{"formula": "ordered Ge₀.₇₅Si₀.₂₅", "sg": "P-3m1", "case": "(11-20) plane strained biaxially by +2%, remaining dimensions unchanged", "xc": "LDA", "energy relative to the unstrained structure [meV/atom]": 10.08, "⟨σ∥⟩ (tension positive) [GPa]": 3.651}
{"formula": "ordered GaAs₀.₆Sb₀.₄", "sg": "R3m", "case": "(11-20) in-plane biaxial strain of +1.2%", "xc": "PBEsol", "a [Å]": 4.171, "unit-cell parameter c [Å]": 51.15, "volumetric mass density [g/cm3]": 5.335, "⟨dNN⟩ [Å]": 2.513, "shortest As–X distance (X in the first shell) [Å]": 2.461, "d_max from As to its first coordination shell [Å]": 2.530}
{"formula": "ordered Zr₀.₅Ti₀.₅O₂", "sg": "Pmn2₁", "xc": "PET-MAD-S 1.6 (machine-learned potential)", "average volume per atom [A^3/atom]": 19}
{"formula": "NbRh", "sg": "P4/mmm", "xc": "PBE", "formation energy [eV per atom]": -0.4}